## BaPtGa3, (100)-oriented film, about 11 Å thick, with In for the outermost Ga
DFT-r2SCAN results
average DOS within approximately ±0.2 eV of the Fermi level: 0.522 states/eV per atom

## Ni2AuSn2 in P3m1, (11-20) surface, 6.4 Å film
DFT-r2SCAN results
remark: doubtful
average DOS within approximately ±0.2 eV of the Fermi level: 0.590 states/eV per atom

## (10-10) Y6AlTe2 surface in P-62m, 14.2 Å film
HISS results
average DOS within approximately ±0.2 eV of the Fermi level: 0.700 states/eV per atom

## AgCu3 in P4/mmm
optPBE-vdW results
average DOS within approximately ±0.2 eV of the Fermi level: 0.294 states/eV per atom